DFT results

Formula & Case & Theory & Remark & Result \\
\hline
HCl/SiO$_2$(0001) (α-quartz, 2.8 molecules nm⁻² adsorbed on the clean siloxane-bridged surface) & 1.44 nm² surface cell & r2SCAN+rVV10 & a rebuilt layer, which a real surface needn't reach & pre-modification mean Bader charge of surface O that becomes bonded to 1 added H -1.68 e; q_O from Bader analysis, averaged over surface O with 1 bonded added H, after modification -1.49 e; mean d(O–Si) of intact back bonds, pre-modification, surface O receiving 1 added H 1.622 Å; mean bond distance from surface O carrying 1 added H to its back-bonded Si neighbours, intact bonds, after modification 1.611 Å \\
a-InGaZnO$_4$ & In atom (bonded to 6 O at 2.10 to 2.27 Å), pristine, quenched model 6 & LAK on r2SCAN geometries & such values missed their lab check, which had only other elements; a learned potential made the glass & C_Q(¹¹⁵In) -157 MHz \\